At the LDA level, SrLaPd6Au4 (Immm) (remark: doubtful: it includes the strain energy of another functional's geometry) shows a mixing enthalpy with respect to P6/mmm SrPd3Au2 and P6/mmm LaPd3Au2 of -5.894 meV atom⁻¹.